Simulation summary

TaMoTc2 (Fm-3m) by r2SCAN => density 12.69 g/cm³, energy above competing phases 62 meV/atom, cohesive energy 6.76 eV/atom, states at Fermi level 0.67 per eV per atom
HgAsS3 (P-1), gap: HSE06, wavelength: 589, thickness: 500 by r2SCAN => calculated Kane energy of the transition across the least direct gap 0.19 eV
hexagonal Laves phase ReBe2 by PBEsol with the coupling to phonons => Sommerfeld coefficient γ 3.38 mJ/(mol K²)
Cs2Hg3Sn2S8 (P-1) by r²SCAN+rVV10 => hole mass in the heaviest direction 7.37 mₑ, holes' distance to the next band at their edge 0.19 eV, electrons' least distance to the next band, among the states near their edge 0.60 eV, holes' least distance to the next band, among the states near their edge 0.03 eV
Na2RuPdAs2 (P4/nmm) by r2SCAN => root-mean-square Fermi velocity 3.79 10⁵ m/s, ratio of the middle to the lowest plasma frequency 5.7
BeSc2S4 (Fd-3m) by r2SCAN => volume 19 Å³ per atom
Sc3GeB (Pm-3m) by r2SCAN => formation energy -0.6 eV per atom
CsOs2B2 (I4/mmm), wavelength: 633, thickness: 10 by r2SCAN => least plasma energy over polarisations 0.24 eV, ratio of the second-greatest to the greatest of the three principal plasma energies 1, width of the clear window above the lowest plasmon 0.00 eV, reflectance at 633 nm 25 %, plasmonic quality −ε1/ε2 at 633 nm 0.00, lightness L* 60
LiMoN2 (R-3m) by r2SCAN => density 5.65 g/cm³, cohesive energy 4.78 eV/atom, states at Fermi level 0.53 per eV per atom
LiCaSb (P-62m) by HSE06 => calculated least direct gap 1.52 eV, calculated band gap with spin-orbit coupling 1.33 eV
Na3AuHg2Pb2 (C2/m) by r2SCAN => density 8.43 g/cm³, energy above competing phases 100 meV/atom, cohesive energy 1.84 eV/atom, states at Fermi level 0.32 per eV per atom
LaTiNbO6 (Pc) by r2SCAN => density 5.47 g/cm³, energy above competing phases 6 meV/atom, cohesive energy 6.95 eV/atom
NaCaSb (F-43m) by r2SCAN => electronic permittivity by r2SCAN 6.04
KLaCdAs2 (Cmc21) by HSE06 => calculated band gap 1.3 eV
calcium metaniobate (CaNb2O6) (P-3) by r2SCAN => formation energy -3.1 eV per atom; vs experiment: CaNb2O6 (Pbcn): formation enthalpy -2675.2 kJ/mol (298 K)
caesium dibromochloride (CsBr2Cl) (Pmc21) by r²SCAN+rVV10 with independent particles and HSE06's gap, where absorption reaches 1 per μm (remark: by direct transitions alone, 0.15 eV above the indirect gap) => photon energy at which absorption reaches 1 per μm 3.45 eV
MoO3·2H2O (P21) by HSE06 => calculated least direct gap 3.58 eV
hexagonal gallium(II) telluride by r2SCAN => electronic permittivity 8.43; vs experiment: GaTe (C2/m): electronic permittivity 6.2
indium monobromide (InBr) (Fm-3m) by r2SCAN => formation energy -0.7 eV per atom; vs experiment: InBr (Cmcm): formation enthalpy -41.9 kcal/mol (298 K)
TcO2F3 (P21/c) by HSE06 => calculated least direct gap 4.34 eV
RbBa2Nb3O10 (Cmcm) by r2SCAN => density 5.34 g/cm³, cohesive energy 6.33 eV/atom
CaCoB4 (Cmmm) by PBEsol => magnetic moment 0.0 μB per atom
MgPdAg2 (P4/mmm) by r2SCAN => formation energy -0.3 eV per atom
LiBe2F5 (C2) by r²SCAN+rVV10 => energy above competing phases 70 meV/atom
NaLiTl (Cmcm) by r2SCAN => magnetic moment 0.0 μB per atom
perovskite caesium calcium fluoride, temperature: 300 by r2SCAN => lattice thermal conductivity in its best direction at 300 K by the Boltzmann equation in r2SCAN 2.91 W/(m K), lattice thermal conductivity in its worst direction at 300 K by the Boltzmann equation in r2SCAN 2.91 W/(m K), ratio of the best direction's lattice thermal conductivity to the worst's at 300 K by the Boltzmann equation in r2SCAN 1.00, mean lattice thermal conductivity with one isotope of each element at 300 K by the Boltzmann equation in r2SCAN 2.92 W/(m K), mean width of the phonons, as a share of their frequency, at 300 K by the Boltzmann equation in r2SCAN 4.7 %, share of the lattice thermal conductivity that is tunnelling between modes at 300 K by the Boltzmann equation in r2SCAN 10 %
BaPt2Ga2 (I4/mmm) by r2SCAN => mean absorption of a small sphere in water from 700 to 1350 nm 5.3 μm² per μm³, mean absorption of a small sphere in water from 400 to 700 nm 22.7 μm² per μm³
Cd(OH)2 (P-3m1) by r²SCAN+rVV10 => density-of-states mass of the electrons 0.34 mₑ, electron mass in the lightest direction 0.30 mₑ, electron mass in the heaviest direction 0.46 mₑ, electrons' distance to the next band at their edge 4.52 eV, density-of-states mass of the holes 4.51 mₑ, hole mass in the lightest direction 1.01 mₑ
CsAu3Te2 (P-3m1) by HSE06 => calculated least direct gap 2.70 eV
SrPd3Zn2 (P6/mmm) by r2SCAN => resistivity at 300 K of a square wire 8 nm wide in r2SCAN 9.2 μΩ cm
GaAl2AsS3 (Pmm2) by an independent-particle absorption spectrum (r²SCAN+rVV10, shifted to HSE06's gap) => birefringence at 589 nm 0.031, refractive index at 589 nm 2.50, calculated height of the onset of absorption above the band gap 0.50 eV
LiCu2Sn (P63/mmc) by linear response in PBEsol => electron-phonon coupling λ 0.23